DFT results

Calculations on tetragonal Fe₅PtCoNi₃ in #99 ((001) biaxial strain, ε = +1.6%) with optB88-vdW yield a net magnetic moment μ of 1.7 μB per atom.
With PBEsol+SOC, we obtain for hexagonal HCoOCl in #186 (AFM ↑↓↑↓) a net magnetic moment μ of 0.0 μB per atom.
With PBEsol+SOC, we obtain for rhombohedral La₂NiAlO₆ in #148 a net magnetic moment μ of 0.1 μB per atom.
With EV93, we obtain for monoclinic TaVSi₃C₅ in #8 a net magnetic moment μ of 0.1 μB per atom.
With mBEEF, we obtain for Co3Cu in P-6m2 a net magnetic moment μ of 1.3 μB per atom.
Calculations on orthorhombic Sc₂Mn₄SiGeC₂ in #38 (strained +4.5% in shear between [100] and [001]) with r²SCAN+rVV10 yield a net magnetic moment μ of 0.7 μB per atom.
Calculations on Y2CoWO6 in R-3 (on the lattice of Y2CoCrO6) with HSEsol yield a net magnetic moment μ of 0.3 μB per atom.
Calculations on tetragonal CoNi₁₂Li₃ in #123 with HSE06 yield a net magnetic moment μ of 0.6 μB per atom.
Calculations on tetragonal FeRhCu in #129 with PBEsol yield a net magnetic moment μ of 0.8 μB per atom.
With r²SCAN, we obtain for cubic dimanganese trioxide (Mn₂O₃) in #206 a net magnetic moment μ of 1.6 μB per atom.
With HISS, we obtain for FePtCo14 in Amm2 a net magnetic moment μ of 1.9 μB per atom.
With HSE06, we obtain for monoclinic AgVI₄ in #5 a net magnetic moment μ of 0.0 μB per atom.
With HSE06, we obtain for tetragonal ScCu₂Co in #123 (lattice fixed to that of ScIr₂Co) a net magnetic moment μ of 0.3 μB per atom.
Calculations on MnFeGe2 in P4/mmm (P4/mmm order with 67% unlike pairs) with PBEsol yield a net magnetic moment μ of 0.2 μB per atom.
With r²SCAN, we obtain for MgFeF6 in R-3 a net magnetic moment μ of 0.5 μB per atom.
With HSE06, we obtain for rhombohedral CaSb₂RuO₆ in #146 (-4.5% strain along [0001], no Poisson relaxation) a net magnetic moment μ of 0.2 μB per atom.
With r²SCAN, we obtain for MoCrIr6 in P4/mmm (-3% uniaxial strain along [100]) a net magnetic moment μ of 0.3 μB per atom.
Calculations on cubic NbCu₇ in #225 with r²SCAN-L yield a net magnetic moment μ of 0.0 μB per atom.
Calculations on W2MoVTe8 in P3m1 (+0.75% biaxial strain in the (0001) plane) with HSE06 yield a net magnetic moment μ of 0.1 μB per atom.
With rev-vdW-DF2, we obtain for monoclinic MnPt₂Se₆ in #12 (moments aligned ferromagnetically) a net magnetic moment μ of 0.3 μB per atom.
Calculations on tetragonal europium(III) oxybromide (EuOBr) in #129 (+2.4% [001] uniaxial strain) with rev-vdW-DF2+SOC yield a net magnetic moment μ of 2.0 μB per atom.
Calculations on tetragonal NdAs₂O₄Cl in #123 with PBEsol yield a net magnetic moment μ of 0.4 μB per atom.
With HSE12, we obtain for tetragonal YFeCd₅ in #123 ((110)-plane biaxial strain: +1.6%, cell clamped out of plane) (remark: not the ground state) a net magnetic moment μ of 0.0 μB per atom.
With MGGAC, we obtain for trigonal Mn₂Ga₂Si in #164 a net magnetic moment μ of 0.9 μB per atom.
Calculations on rhombohedral cobalt monoaluminide (CoAl) in #166 with LDA yield a net magnetic moment μ of 0.3 μB per atom.
Calculations on orthorhombic CaFeSi₂ in #63 (under 10 GPa pressure) with r²SCAN yield a net magnetic moment μ of 0.0 μB per atom.
Calculations on orthorhombic TiFe₅Co₃ in #44 with PBEsol (remark: doubtful) yield a net magnetic moment μ of 1.8 μB per atom.
With optPBE-vdW, we obtain for FeCoPt5 in R3m a net magnetic moment μ of 0.9 μB per atom.
Calculations on orthorhombic manganese tetraboride (MnB₄) in #71 (strained +4.5% in shear between [001] and [100]) with r²SCAN+SOC yield a net magnetic moment μ of 0.1 μB per atom.
With r²SCAN, we obtain for rhombohedral BiGa₂FeO₆ in #146 (lattice fixed to that of BiIn₂FeO₆) a net magnetic moment μ of 0.5 μB per atom.
Calculations on tetragonal MnNiGe₄ in #123 with LDA yield a net magnetic moment μ of 0.4 μB per atom.
Calculations on monoclinic NbCr₂Se₅S in #8 (+1% [010] uniaxial strain) with TM yield a net magnetic moment μ of 0.6 μB per atom.